| Compound | Space group | Functional | Remark | Total energy with respect to the Amm2 structure [meV per atom] |
|---|---|---|---|---|
| cubic lead zirconate | Pm-3m | LDA (VWN) | doubtful: it includes the strain energy of another functional's geometry | 46.80 |